Calculated properties

Formula & Space group & Case & Method & Remark & Result \\
\hline
monoclinic HfO2 & P21/c & Al on Hf's site, charge +1, spin 1, about C1 symmetry, nucleus: O with 3 Hf at 2.05 to 2.15 Å, 4.65 Å from the atom with the most spin & HSE06 & a lower, rearranged state exists & ¹⁷O isotropic hyperfine coupling constant -6.61 MHz; anisotropic part b of the ¹⁷O hyperfine interaction (A∥ = a$_{iso}$ + 2b) -7.37 MHz; spin density integrated over the atom's Voronoi cell 0.085 electrons; s-projected spin magnetization within the atom's PAW sphere 0.002 electrons; N$_{p}$↑ − N$_{p}$↓ in the atom's PAW sphere 0.076 electrons \\
MgO & Fm-3m & point defect B$_\text{Mg}$, charge 0, spin 1/2, about C3v symmetry, nucleus: O with 6 Mg at 2.09 to 2.12 Å, 2.99 Å from the atom with the most spin & DD-PBE0 on HSE06 geometries & - & ¹⁷O isotropic hyperfine coupling constant -5.95 MHz; anisotropic part b of the ¹⁷O hyperfine interaction (A∥ = a$_{iso}$ + 2b) -0.35 MHz; ¹⁷O C$_{Q}$ 0.49 MHz; spin density integrated over the atom's Voronoi cell 0.002 electrons \\
α-quartz SiO$_{2}$ & - & vanadium-for-silicon substitution, charge -1, spin 1, about C2 symmetry, nucleus: O with 2 Si at 1.61 to 1.63 Å, 4.04 Å from the atom with the most spin, mean of 2 alike & HSE06 & - & ¹⁷O isotropic hyperfine coupling constant -0.37 MHz; anisotropic part b of the ¹⁷O hyperfine interaction (A∥ = a$_{iso}$ + 2b) -0.21 MHz; ¹⁷O C$_{Q}$ -5.18 MHz; η 0.27; spin density integrated over the atom's Voronoi cell 0.001 electrons \\
4H-SiC & P6$_{3}$mc & (O$_\text{i}$–N$_\text{i}$) defect complex, 4H polytype, charge 0, spin 1/2, about Cs symmetry, nucleus: O with 1 C at 1.36 Å and 3 Si at 1.81 to 2.10 Å, part of the defect, 2.11 Å from the atom with the most spin & PBEsol on HSE06 geometries & this charge is never the stable one & ¹⁷O isotropic hyperfine coupling constant -3.56 MHz; anisotropic part b of the ¹⁷O hyperfine interaction (A∥ = a$_{iso}$ + 2b) -16.4 MHz; ¹⁷O C$_{Q}$ -7.09 MHz; spin density integrated over the atom's Voronoi cell 0.089 electrons \\
corundum (Al$_{2}$O$_{3}$) & - & (N$_\text{O}$–C$_\text{Al}$) defect complex, charge +1, spin 1/2, about C1 symmetry, nucleus: O with 1 C at 1.31 Å and 2 Al at 2.02 to 2.21 Å, 2.3 Å from the atom with the most spin & r²SCAN on HSE06 geometries & this charge is never the stable one; in a test radical the isotropic part was over 25% off the all-electron value & ¹⁷O isotropic hyperfine coupling constant -4.60 MHz; anisotropic part b of the ¹⁷O hyperfine interaction (A∥ = a$_{iso}$ + 2b) -7.01 MHz \\
bixbyite In$_{2}$O$_{3}$ & - & point defect S$_\text{O}$, charge +3, spin 1/2, about C1 symmetry, nucleus: O with 4 In at 2.07 to 2.31 Å, 3.26 Å from the atom with the most spin & PBEsol on HSE06 geometries & this charge is never the stable one & ¹⁷O isotropic hyperfine coupling constant -3.01 MHz; anisotropic part b of the ¹⁷O hyperfine interaction (A∥ = a$_{iso}$ + 2b) -8.87 MHz; ¹⁷O C$_{Q}$ -1.86 MHz; spin density integrated over the atom's Voronoi cell 0.056 electrons \\
ordered Hf$_{0.5}$Zr$_{0.5}$O$_{2}$ & Pc & point defect C$_\text{O}$, polar orthorhombic phase, Hf and Zr in alternate (001) planes, charge -1, spin 1/2, on the O site with 2 Hf and 2 Zr at a mean 2.19 Å, about C1 symmetry, nucleus: O with 2 Hf at 2.08 to 2.11 Å and 1 Zr at 2.14 Å, 4.27 Å from the atom with the most spin & PBEsol on HSE06 geometries & this charge is never the stable one & ¹⁷O isotropic hyperfine coupling constant -8.29 MHz; anisotropic part b of the ¹⁷O hyperfine interaction (A∥ = a$_{iso}$ + 2b) -3.16 MHz; ¹⁷O C$_{Q}$ 1.58 MHz; spin density integrated over the atom's Voronoi cell 0.019 electrons \\
Si2N2O & Cmc21 & vacancy of N next to interstitial H, charge -1, spin 1/2, about C1 symmetry, nucleus: O with 2 Si at 1.62 to 1.66 Å, 1.66 Å from the atom with the most spin & HSE06 & this charge is never the stable one & ¹⁷O isotropic hyperfine coupling constant -9.70 MHz; anisotropic part b of the ¹⁷O hyperfine interaction (A∥ = a$_{iso}$ + 2b) -2.95 MHz; ¹⁷O C$_{Q}$ -4.41 MHz; η 0.18; spin density integrated over the atom's Voronoi cell 0.019 electrons; s-projected spin magnetization within the atom's PAW sphere 0.001 electrons \\
baddeleyite (ZrO$_{2}$) & - & point defect La$_\text{Zr}$, charge 0, spin 1/2, about C1 symmetry, nucleus: O with 2 Zr at 2.05 to 2.12 Å, 1 O at 2.10 Å and 1 La at 2.37 Å, with the most spin & r²SCAN on HSE06 geometries & a lower, rearranged state exists; in a test radical the isotropic part was over 25% off the all-electron value & ¹⁷O isotropic hyperfine coupling constant -77.7 MHz; anisotropic part b of the ¹⁷O hyperfine interaction (A∥ = a$_{iso}$ + 2b) -76.4 MHz \\
wurtzite ZnO & P63mc & P on O's site, charge 0, spin 1/2, about C1 symmetry, nucleus: O with 4 Zn at 1.96 to 1.98 Å, 3.29 Å from the atom with the most spin & r²SCAN on HSE06 geometries & in a test radical the isotropic part was over 25% off the all-electron value & ¹⁷O isotropic hyperfine coupling constant -9.97 MHz; anisotropic part b of the ¹⁷O hyperfine interaction (A∥ = a$_{iso}$ + 2b) -4.93 MHz \\
beta-Ga$_{2}$O$_{3}$ & - & (O$_\text{i}$–Al$_\text{Ga}$) defect complex, charge +1, spin 1/2, on the Ga site with 6 O at a mean 2.00 Å, about C1 symmetry, nucleus: O with 1 O at 1.31 Å and 1 Al at 1.91 Å, part of the defect and with the most spin & r²SCAN on HSE06 geometries & in a test radical the isotropic part was over 25% off the all-electron value & ¹⁷O isotropic hyperfine coupling constant -70.7 MHz; anisotropic part b of the ¹⁷O hyperfine interaction (A∥ = a$_{iso}$ + 2b) -88.0 MHz \\
cubic InP & F-43m & point defect O$_\text{P}$, charge 0, spin 1/2, about Td symmetry, nucleus: O with 4 In at 2.30 to 2.32 Å, part of the defect and with the most spin & HSE06 & - & ¹⁷O isotropic hyperfine coupling constant -355 MHz; anisotropic part b of the ¹⁷O hyperfine interaction (A∥ = a$_{iso}$ + 2b) 0.00 MHz; ¹⁷O C$_{Q}$ 0.00 MHz; spin density integrated over the atom's Voronoi cell 0.094 electrons; s-projected spin magnetization within the atom's PAW sphere 0.037 electrons; N$_{p}$↑ − N$_{p}$↓ in the atom's PAW sphere -0.033 electrons \\